GGA-PBE gives Pb<sub>2</sub>Ti<sub>2</sub>P<sub>3</sub>Cl<sub>3</sub> [P-6m2] (pressurized to 1 GPa) a lattice constant a of 6.308 Å, a lattice constant c of 6.046 Å, a density of 5.655 g/cm³, a mean distance to the nearest neighbour of 2.634 Å, a shortest distance from Pb to its first shell of neighbours of 3.154 Å and a longest distance from Pb to its first shell of neighbours of 3.868 Å.

GGA-PBE gives InAlO<sub>3</sub> [P6<sub>3</sub>/mmc] (under biaxial strain of +1% in the (10-10) plane) (remark: doubtful) a hole mass (harmonic mean over directions) of 1.509 m_e.